Computed values

HISS gives Ba4Sn2Bi5 in P2/m a theoretical E_gap of 0.00 eV.
GW (G0W0 from HSE06) gives AlLa4O12Y3 in P-1 a theoretical E_gap of 6.70 eV.